Calculations on MnCr2Te4 in Fdd2, #43 with DFT (r2SCAN) yield a net magnetization of 1.57 Bohr magnetons per atom.